First-principles data

crystal, symmetry, method, result
Pt3Te22, Cm, r2SCAN+rVV10, net spin moment 0.00 Bohr magnetons per atom
BiDy2PrCs4SeS7 (11-20) surface, R3m, r2SCAN meta-GGA, surface energy 0.52 J m-2
Ga5AuTe8, P-42m, r2SCAN+rVV10, crystallographic density Dx 6.09 g/cm³; energy relative to competing phases 8 meV per atom; cohesive energy (E_coh) 3.10 eV/atom
La2PbN, P4/nmm, DFT-LDA, volume per atom 26.0 Å³/atom